Computed values

- Mo3InMn2Se8 (space group R-3m): r²SCAN shear modulus μ 23 GPa, Young's modulus of elasticity 63 GPa
- Rb2Mg2Te3 (space group Pnma): r2SCAN+rVV10 net spin moment 0.00 Bohr magnetons per atom
- 2H-FeAgO2: Meep, on r2SCAN+U with the gap of HSE06 wire-grid polarizer extinction ratio at 248 nm 46.7 dB, 248 nm transmittance as a wire-grid polarizer 38 %
- tetragonal HfSrO3: r2SCAN with the gap of HSE06, with independent particles max. principal RI (λ = 450 nm) 2.02